First-principles data

monolayer of MoS2, one impact of a neutral 5 eV Cl atom, incident along the normal, aimed at a point 0.1 Å from the highest Mo atom, on a line that passes 1.77 Å from S at the top and 1.80 Å from S at the top, slab at 0 K
functional: r2SCAN molecular dynamics
remark: one trajectory, not a mean
maximum penetration depth of Cl below the topmost surface atom (negative if above it): -1.10 Å
minimum projectile–Mo distance along the trajectory: 2.73 Å
minimum projectile–S distance along the trajectory: 2.05 Å
peak recoil kinetic energy of any single S atom in the slab: 0.75 eV
peak recoil kinetic energy of any single Mo atom in the slab: 0.26 eV

uncovered Cu(111) substrate, one impact of a neutral 25 eV Cl atom, incident along the normal, on a line that passes 0.71 Å from Cu at the top and 1.90 Å from Cu at the top, slab at 0 K
functional: r2SCAN molecular dynamics
remark: one trajectory, not a mean
maximum penetration depth of Cl below the topmost surface atom (negative if above it): -0.82 Å
minimum projectile–Cu distance along the trajectory: 1.38 Å
peak recoil kinetic energy of any single Cu atom in the slab: 14.74 eV